DFT results

1. rock salt Al0.75Sc0.25N with Zn on 6.25% of the cation sites and compensating vacancies on 2.08% of the N sites, stress-free, one quasi-random Al33Sc12Zn3N47 cell: DFT-r2SCAN (remark: the same calculation in r2SCAN+rVV10 missed its lab check) E − E$_{wz}$ 194.1 meV per formula unit
2. amorphous InGaZnO$_4$ with a low mass density of 4.75 g cm⁻³, In atom (neighbours O at 2.03, 2.04, 2.11 and 2.12 Å; nearest metal Ga at 3.39 Å; 3.14 Å from the defect) at interstitial H (charge 0; as H on metal; nearest metals Zn at 1.8 Å, Zn at 1.8 Å, In at 2.7 Å, Ga at 2.9 Å and In at 3.1 Å): DFT-r2SCAN (remark: a learned potential made the glass; the structure isn't a minimum in HSE06; this form is never the stable one in HSE06) s-projected atomic spin population (PAW sphere) -0.002 electrons, n$_p$↑ − n$_p$↓ within the atomic PAW sphere -0.003 electrons, on-site d spin population (PAW sphere) 0.001 electrons
3. Ti(NH)Cl$_4$* → Ti(HCl)NCl$_3$* on N/Ti-terminated TiN(100): rev-vdW-DF2 (remark: this method missed its lab check; no saddle was found on the path) E$_{max}$(proposed path) − E(adsorbed reactant) 1.41 eV
4. clean Si(111)-2×2 with adatoms, band of the rock of SiH2 bonded to C and Si (mixed with the motion of the slab's own bonds; one mode per cell) at the reacting site after the step SiH3CH3(g) → SiH2CH3* + H* (at an adatom and the nearest rest atom (bare Si and bare Si)), 1.5 nm² cell: r²SCAN+rVV10 (remark: not checked against measurements; this method's intensities are noisy on Si and Ge, and weak ones by twofold or more; the product may have lower forms) infrared band strength per cell for out-of-plane polarisation 0.0 km/mol
5. CH$_2$C(C)C* → CH$_2$CC* + C* on Ru(0001): rev-vdW-DF2 TS bond distance of the cleaving C–C bond 1.89 angstrom, modulus of the imaginary harmonic frequency of the transition structure on a rigid slab 343 cm⁻¹, total net Bader charge of the adsorbed species in the TS geometry -1.02 e, ZPE(TS) − ZPE(reactant state) -0.04 eV
6. oxidation of the Ge–Si bond in SiGe (modeled by the cluster GeH$_2$(SiH$_3$)-SiH$_3$) by H$_2$O$_2$ combined with HCl in aqueous solution, 3 further explicit waters, etchant at 1 mol/L, its parts already together, one-step oxidation: r²SCAN-D4/SMD//B3LYP-D4 (remark: this method missed its lab check) ΔG$_{RC}$ relative to isolated reactants (T = 25 °C) 30.7 kJ mol⁻¹, Gibbs energy of the transition state relative to the separated reactants (Ge-O forms, Si-O forms, Ge-Si breaks, O-O breaks and H transfer, 25 °C) 88.6 kJ/mol, relative Gibbs energy of the post-reaction complex (25 °C, separated reactants as zero) -405.2 kJ mol⁻¹
7. H-transfer step from adsorbed CH$_3$NH$_2$ to the Ni(111) surface, CH$_3$NH$_2$* → CH$_3$NH* + H*: harmonic transition-state theory on optB88-vdW//rev-vdW-DF2 (remark: the same calculation in rev-vdW-DF2 missed its lab check on barriers) log10 k$_{fwd}$ (s⁻¹) at 200 °C 1.0, log10 k$_{fwd}$ (s⁻¹) at 300 °C 3.1, log10 k$_{fwd}$ (s⁻¹) at 400 °C 4.6, base-10 logarithm of the per-site reverse rate constant in s⁻¹ at 300 °C and unit coverages 3.1, log10 of the reactive uptake coefficient per gas-surface collision at T = 300 °C -3.8
8. amorphous Al2O3 with 7.2 OH per nm², reaction OH* + pyrrole → NC4H4* + H2O, 1.11 nm² cell: r²SCAN+rVV10 (remark: one patch of a glass that a learned potential made; other bonds change too; the slab has a lower form) q$_{Bader}$ of the reacting O atom at the transition state -1.31 e, q$_{Bader}$ of the reacting N atom at the transition state -1.40 e, q$_{Bader}$ of the reacting H atom at the transition state 0.58 e
9. C54 TiSi2(001) / 7 atomic planes of Ta-terminated rock-salt TaN(111) / C54 TiSi2(001) junction, listed from the bottom up, matched at 3:7:3 surface cells, strained by up to 0.4%, each crystal's close-packed rows turned from the last one's by 18° then 18°, with a the shortest axis and c the longest: RPBE (remark: the same calculation in r2SCAN missed its lab check; an idealized interface; a lower structure may exist) work of adhesion between the TaN and the upper TiSi$_2$ 3.80 J m-2
10. the reaction CH3CCH* → CH3CC* + H* on Si-terminated TaSi2(10-12): optB88-vdW//rev-vdW-DF2 (remark: not checked against measurements) reaction energy at infinite separation of the adsorbed species -0.06 eV
11. rhombohedral AlF$_3$, substitutional Co impurity at the Al site, with the pure elements as reservoirs: r²SCAN with HSE06 band edges (remark: not checked against measurements) energy of defect formation with the Fermi level at the gap centre 7.07 eV, most stable charge state with the Fermi level at midgap -1 e
12. NH$_2$-terminated α-cristobalite SiO$_2$(101) (4.9 NH$_2$/nm²), band of the rock of NH2 bonded to Si (2 modes per cell) at the reacting site after the step N-H* + Hf(NEtMe)4 → N-Hf(NEtMe)3* + HNEtMe, 1.6 nm² cell: DFT-PBEsol (remark: such values missed their lab check in r2SCAN+rVV10; one of several forms of this termination; the product may have lower forms) intensity-weighted average harmonic wavenumber 881 cm⁻¹
13. organosilicate glass (SiCOH) with 25% of its bridges as Si-CH$_2$-Si (Si$_{32}$C$_{16}$O$_{48}$H$_{32}$ model), one N2 molecule, at one cell's bottleneck, in a ring of 12 Si, 3 C and 9 O atoms, centred 1.72 Å from the nearest atom of the undisturbed glass, closest contact N to H 2.23 Å, at the transition state: r²SCAN+rVV10 (remark: the glass is a bond-switching model) highest harmonic frequency from the guest-only partial Hessian 2490 cm⁻¹, 2nd largest harmonic wavenumber of the guest species with the host immobilized 210 cm⁻¹, 3rd highest harmonic frequency of the guest (host atoms fixed) 160 cm⁻¹, rigid-host harmonic frequency ω of guest mode 4 (in descending order of frequency) 100 cm⁻¹, rigid-host harmonic frequency ω of guest mode 5 (in descending order of frequency) 50 cm⁻¹
14. MoOI adsorbed on Mo/Si-terminated tetragonal MoSi2(110): rev-vdW-DF2 (remark: this method missed its lab check) E$_{ads}$ (negative if bound) -5.66 eV, formation energy referenced to solid Mo and gas-phase HI, H$_2$O and H$_2$ -2.23 eV
15. gas-phase ion-pair formation e⁻ + ZrEtCl3 → ZrEtCl2⁺ + Cl⁻ + e⁻: B2GP-PLYP-D3(BJ)//ωB97X-D3(BJ) (remark: not checked against measurements) thermochemical onset at 0 K 8.38 eV
16. MoCl$_4$ on NH/Mo(110) at a precoverage of 10.7 NH/nm², 1.12 nm² cell: rev-vdW-DF2 (remark: this method missed its lab check on clean surfaces; the layer rearranges into a higher form than its reference, and a lower one may exist; an adsorbed state may be short-lived) E$_{ads}$ (negative if bound) -2.48 eV
17. ruthenium–barium neutral-atom pair in isolation, lowest electronic state found: scalar-relativistic r²SCAN energy separation of the two lowest-lying electronic configurations found at an internuclear distance of 0.7 Å 0.55 eV, energy separation of the two lowest-lying electronic configurations found at an internuclear distance of 0.8 Å 0.08 eV, energy separation of the two lowest-lying electronic configurations found at an internuclear distance of 0.9 Å 0.09 eV, energy separation of the two lowest-lying electronic configurations found at an internuclear distance of 2 Å 0.15 eV, energy separation of the two lowest-lying electronic configurations found at an internuclear distance of 2.2 Å 0.56 eV
18. short-circuited Mo(110)/HfO$_2$(001)/Mo(110) capacitor with a polar Pca2_1 film, 8 cation planes thick, bcc Mo strained to fit the film, abrupt single-domain model, polarization counted from cubic fluorite: RPBE on r²SCAN+rVV10 geometries (remark: the same calculation in r2SCAN+rVV10 missed its lab check; includes any change in the interface's bonding) change in electron Schottky barrier height on polarization reversal (P away from minus toward the electrode) -0.22 eV
19. β-Si$_3$N$_4$(0001) surface with 6.0 NH$_2$ and 6.0 NH groups per nm², etch step (*N)Si(OH)3 + H2O(g) → *NH + Si(OH)4(g) (H2O breaking the last Si-N back bond; once the site has reacted with 2 H2O), 1.50 nm² cell: ωB97M-V//r²SCAN+rVV10 with a CCSD(T) cluster correction (remark: r2SCAN+rVV10 missed its lab check on barriers) activation energy from the adsorbed state 1.84 eV, transition-state energy relative to the separated reactants 1.32 eV, reverse activation energy from the adsorbed products 2.56 eV
20. NiSi(010) (clean surface, Pnma indexing, b = shortest axis), surface Si atom (bonded to 4 Ni and Si, and to C of the adsorbate; level with the adsorbate-free surface's top heavy atom) beside intact adsorbed CF3COOH, coverage 0.89 per nm²: r²SCAN on r²SCAN+rVV10 geometries (remark: the thin slab distorts; the surface is metastable, as it has a lower form; at best metastable, as a reacted form is lower) ground-state partial charge on Si from Bader analysis 0.84 e, Q$_{Bader}$ of Si (final state, incl. core-hole charge) -0.03 e
21. clean (110) surface of tungsten, reaction [C8H20NSi]* + HfCp(NMe2)3 → NMe2* + [C8H20NSi]Hf(C5H5)(NMe2)2* (HfCp(NMe2)3 = (cyclopentadienyl)tris(dimethylamido)hafnium) at a full inhibitor layer of butyl(dimethylamino)dimethylsilane (bound by SiMe2(nBu)(NMe2) → SiC8H20N* + ½ H2; 2.0 per nm²), less one molecule per cell,, 1.48 nm² cell: optB88-vdW//r²SCAN+rVV10 (remark: not checked against measurements) transition-state energy relative to the separated reactants 1.17 eV, activation barrier from the adsorbed state 2.34 eV, reaction energy to the adsorbed products, relative to the separated reactants -0.50 eV
22. macedonite (TiPbO$_3$), substitutional Nb impurity at the Ti site, with the pure elements as reservoirs: DFT-HSE06 (remark: a hybrid suits this metal reservoir poorly; not checked against measurements) energy of defect formation with the Fermi level at the gap centre 0.75 eV, most stable charge state with the Fermi level at midgap 1 e, E$_{form}$ at the VBM (q = +1) -0.82 eV, E$_{form}$ at the VBM (q = 0) 1.99 eV
23. gaseous SCl3⁻, singlet, anion of: sulfur trichloride: ωB97X-D3(BJ) Hirshfeld charge of the sulfur atom 0.02 e, lowest Hirshfeld (stockholder) charge at any one chlorine centre -0.44 e, Hirshfeld charge of the most positive chlorine atom -0.14 e
24. carbon–molybdenum neutral-atom pair in isolation, lowest electronic state found, classical scattering by the repulsive part of the potential, Mo striking C at rest, by laboratory energy: scalar-relativistic r²SCAN (remark: not checked against measurements) S$_n$(E = 899 eV) 427 eV Å², S$_n$(E = 2697 eV) 770 eV Å², S$_n$(E = 8989 eV) 1200 eV Å², S$_n$(E = 26966 eV) 1580 eV Å²
25. Si-Si bond cleavage in Si(SiH$_3$)$_2$(OH)-SiH$_3$ (a cluster model of silicon) by F⁻ in aqueous solution, 1 further explicit water, etchant at 1 mol/L, associative path: ωB97M-V/SMD//B3LYP-D4 (remark: this method missed its lab check; with so few waters the separated reactants lie too high, so the etchant seems too reactive) electronic energy of the pre-reaction complex with respect to the separated reactants -52.4 kJ mol⁻¹, ΔE‡_el (separated reactants → TS1, Si-F bond formation) -44.9 kJ mol⁻¹, electronic energy of adduct IM1 with respect to the separated reactants -49.6 kJ mol⁻¹, electronic energy change from the separated reactants to the second transition state, in which the Si–Si bond is cleaved -27.9 kJ mol⁻¹, electronic energy of the bond-cleaved second intermediate (new substituent at the center) measured from the reactants at infinite separation -21.1 kJ mol⁻¹, electronic energy of the third transition state (hydrogen transfer) with respect to the separated reactants -15.7 kJ mol⁻¹
26. hexagonal GaN, pair made of a substitutional In impurity at the Ga site and a vacant N site, net spin 0 μB at charge +3 and 1 μB at charge +2: DD-r²SCAN (remark: such values missed their lab check) emission linewidth at 0 K for electron capture by the +3 charge state 0.39 eV
27. clean (100) surface of copper, reaction Hf(NEtMe)4 → C12H31HfN4* + H* (by C-H scission; Hf(NEtMe)4 = tetrakis(ethylmethylamido)hafnium), 1.01 nm² cell: rev-vdW-DF2//r²SCAN+rVV10 (remark: r2SCAN+rVV10 missed its lab check on barriers; crowded by its periodic images) activation barrier from the adsorbed state 1.00 eV, transition-state energy relative to the separated reactants -0.56 eV
28. N_O in amorphous Ga-Zn oxide (Ga:Zn = 1:5), at an O site originally bonded to Ga at 1.82 Å, Zn at 1.96 Å, Zn at 2.02 Å, Zn at 2.38 Å: HSE06 (relaxed in HSE06) (remark: a learned potential made the glass; not checked against measurements, and a related check on crystals missed; the RPA puts such levels lower in energy; one site in one model) E$_{CBM}$ - E(+1/-1) 1.18 eV
29. rutile GeO$_2$, pair made of a substitutional As impurity at the Ge site and a vacant O site, in its lowest form at each charge: DFT-HSE06 (remark: the pair may not be bound; not checked against measurements) ΔE$_f$ (q = +3, E$_F$ = E$_{VBM}$) at a hydrostatic volume change ΔV/V$_0$ = -1.5% 111 meV, ΔE$_f$ (q = +3, E$_F$ = E$_{VBM}$) at a hydrostatic volume change ΔV/V$_0$ = +1.5% -133 meV, change in defect formation energy at -2% biaxial strain in the (001) plane for charge state +3, with the Fermi level at the VBM 135 meV, change in defect formation energy at +2% biaxial strain in the (001) plane for charge state +3, with the Fermi level at the VBM -368 meV, ΔE$_f$ (q = +3, E$_F$ = E$_{VBM}$) at -1% strain under uniaxial stress along [100] 10 meV, ΔE$_f$ (q = +3, E$_F$ = E$_{VBM}$) at +1% strain under uniaxial stress along [100] -58 meV
30. AuCu3-type Pd$_3$Mg, r2SCAN structure: r²SCAN + SOC + Boltzmann transport with a constant mean free path (remark: the same calculation in r2SCAN missed its lab check) 295 K ordinary Hall coeff. (low field, − for electrons, + for holes) -0.330 ×10⁻¹⁰ m³/C
31. rutile TiO2 with 1 Al for Ti and 1 Ta for Ti in 8 formula units, lowest arrangement found, stress-free, space group Cm, the ideal rutile cell's axes a ≤ b: DFT (LDA) (remark: the same calculation in PBEsol on the r2SCAN+rVV10 structure missed its lab check) electronic contribution to the permittivity along a 6.57, ion-clamped dielectric constant along b 6.57, c-axis electronic dielectric constant 7.57
32. gas-phase oxidative addition Ir(acac)(CO) + N2H4 → Ir(acac)(NH2)2(CO), acac: acetylacetonate: ωB97M-V//ωB97X-D3(BJ) (remark: spin-contaminated) Eckart tunneling correction factor for the highest transition state at 100 °C 2.5, Eckart tunneling correction factor for the highest transition state at 200 °C 1.8, Eckart tunneling correction factor for the highest transition state at 300 °C 1.5, Eckart tunneling correction factor for the highest transition state at 400 °C 1.3